Compound	Symmetry	Case	Theory	Remark	Result
hexagonal ordered GaTe0.5Se0.5	P-6m2	Br-for-Te substitution, 1/8 substitution	PBE+D3(BJ)	-	lattice constant a 3.931 Å; lattice constant c 16.29 Å; mean distance from the doped site to its 3 nearest neighbours 2.672 Å; change in volume per atom -0.656 %
monoclinic ordered Hf0.25Zr0.5Ti0.25Si	Pm	neutral Hf-site vacancy, 32-atom simulation cell, with respect to the elemental phases	GGA-PBE	-	defect formation energy 3.50 eV
HfTiGe2	P21/m	-	revPBE	-	density of states at the Fermi level 0.201 states/eV per atom
Si9C	R3m	neutral Si vacancy (site 3 of 9), 40-atom cell, C-rich	SevenNet-l3i5 (machine-learned potential)	-	defect formation energy 2.14 eV
MoP2	C2/m	(100) surface, 14.7 Å film	PET-OMAD-S (machine-learned potential)	-	surface energy 1.70 J/m2
Ga3P2As	I-4m2	(100) surface, 3.9 Å film	GGA-PBEsol	-	surface energy 0.65 J/m2
tantalum disilicide	-	slab cut parallel to the (0001) plane, thickness: approx. 9 Å	GGA-PBE	-	work function 4.35 eV
ilmenite-type potassium metaantimonate	-	(10-11) face, 13.6 Å slab	PBEsol+D3	-	electron affinity 1.80 eV
monoclinic ordered Hf0.5Zr0.5SeTe	Pm	-	PBE+D3(BJ)	-	density of states within about 0.2 eV of the Fermi level 0.211 states/eV per atom
rock-salt scandium nitride	-	(001) face, 11.3 Å slab	GGA-PBE	-	surface energy 1.17 J/m2
monoclinic ordered W0.5Mo0.5Si2	C2/m	(100) face, 8.1 Å slab	GGA-PBE	-	work function 4.54 eV
hexagonal titanium monosilicide	P63/mmc	(10-10) face, 8.9 Å slab	r²SCAN	doubtful: it includes the strain energy of another functional's geometry	surface energy 1.47 J/m2